crystal  symmetry  case  method  remark  result
diffusion of the Ti vacancy along the (101) twin boundary in C54 TiSi2  -  with a the shortest axis and c the longest  DFT-PBEsol  not checked against measurements  energy barrier to migration along [010] 4.42 eV; energy barrier to migration along [-101] 3.20 eV; migration barrier along the easiest direction, referenced to bulk -0.64 eV; migration barrier in the easiest direction minus the bulk's, plus the segregation energy -1.22 eV
germanium-I  -  interstitial Be diffusion, path: the lowest for long-range travel, charge +2  DFT (r2SCAN)  -  diffusion barrier 0.13 eV
diffusion of the interstitial H along the Σ9 (221)[1-10] symmetric tilt grain boundary in diamond-cubic Si  -  in the +1 charge state  DFT-PBEsol  not checked against measurements; no finite-size charge correction  energy barrier to migration along [1-10] 0.54 eV; energy barrier to migration along [11-4] 0.65 eV; migration barrier along the easiest direction, referenced to bulk 0.22 eV
4H-carborundum  P6<sub>3</sub>mc  vacancy-mediated O diffusion on the C sublattice, path: the lowest for long-range travel within one plane, charge 0  DFT-PBEsol  not checked against measurements  diffusion barrier 2.84 eV
Rh  Fm-3m  W migration by the vacancy mechanism, on Rh's site, paired with a vacancy of Rh  PBEsol on r²SCAN geometries  not checked against measurements  3D migration barrier 2.29 eV; highest saddle-point energy for solute jumps, relative to the most stable solute–vacancy pair 2.29 eV; vacancy–solute binding energy, positive for attraction -0.04 eV
fcc iridium  Fm-3m  vacancy-mediated Pt diffusion on the Ir sublattice, path: the lowest for long-range travel  RPBE  -  diffusion barrier 2.53 eV